Crystal & System & Functional & Remark & Zr 3d5/2 core ionization energy (relative to the vacuum level of the surface with no adsorbate, calibrated using one experimental peak) [eV] \\
\hline
bare monoclinic ZrO2(-111) & surface Zr atom (bonded to 5 O, and to O of the adsorbate; 1.0 Å below the adsorbate-free surface's top heavy atom) beside intact adsorbed acetone, coverage 0.75 per nm² & HSE06 ΔSCF on r²SCAN+rVV10 geometries & its lab check passed, but had no case like this; its calibration, in a metal, may not carry over; a bond of the surface opens; less sure for a transition metal in a compound & 186.49 \\